compound & symmetry & system & theory & remark & result \\
\hline
B2O3 & R-3c & +3% biaxial strain in the (0001) plane & r²SCAN+rVV10 & doubtful & harmonic mean of the directional hole effective masses 2.009 m_0 \\
sodium tetrathiostannate (Na$_{4}$SnS$_{4}$) & P-42$_{1}$c & uniaxial [110] strain of +1% & PBE & - & harmonic mean of the directional hole effective masses 1.086 m_0; E(ε) − E(0) 0.122 meV atom⁻¹; uniaxial tensile stress (negative in compression) 0.274 GPa \\
B6AlSb7 & R3 & - & BLYP & - & harmonic mean of the directional hole effective masses 0.198 m_0 \\
CKOP & R3m & - & PBEsol & - & harmonic mean of the directional hole effective masses 1.522 m_0 \\
AlGaMg$_{3}$O$_{6}$ & R3m & uniaxial [0001] strain of +0.5% & r2SCAN & doubtful & harmonic mean of the directional hole effective masses 3.091 m_0 \\
N$_{2}$OTi$_{2}$ & Cmc2$_{1}$ & - & GLLB-SC & doubtful & harmonic mean of the directional hole effective masses 2.291 m_0 \\
AsFeO$_{3}$ & R3m & +6.75% shear, axes [1-100] and [0001] & LDA & - & harmonic mean of the directional hole effective masses 1.322 m_0; largest local magnetic moment (spin contribution) 3.907 μ_B \\
CdTe$_{5}$Zn$_{4}$ & I-4m2 & - & PBE & - & harmonic mean of the directional hole effective masses 0.193 m_0 \\
silver iodate (AgIO$_{3}$) & P6$_{3}$ & - & PBE & - & harmonic mean of the directional hole effective masses 2.231 m_0 \\
barium aluminum niobate (Ba$_{2}$AlNbO$_{6}$) & Fm-3m & - & PBE & doubtful & harmonic mean of the directional hole effective masses 1.170 m_0 \\
Cd$_{2}$S$_{4}$SeZn$_{3}$ & R3m & - & r2SCAN & - & harmonic mean of the directional hole effective masses 0.370 m_0 \\
tungstic oxide (WO$_{3}$) & Cmcm & -3% strain along the [100] axis, no transverse cell relaxation & r2SCAN & doubtful & harmonic mean of the directional hole effective masses 1.556 m_0 \\